According to LDA, Lu$_2$SnCl$_2$ (P$\bar{3}$m1) has an enthalpy of formation of -1.51 eV per atom.